Calculated properties

r²SCAN run on tetragonal LiTi4MnBi2 (I4/mcm) (remark: the magnetic order is undecided) finished: net magnetic moment μ = 0.00 Bohr magnetons per atom
HSE06 run on CuAu-type copper indium sulfide finished: net magnetic moment μ = 0.00 Bohr magnetons per atom
r²SCAN run on monoclinic La2CuRuO6 (P21/m) (remark: the magnetic order is undecided) finished: net magnetic moment μ = 0.00 Bohr magnetons per atom
r²SCAN run on CeW2B6 (Immm) finished: net magnetic moment μ = 0.00 Bohr magnetons per atom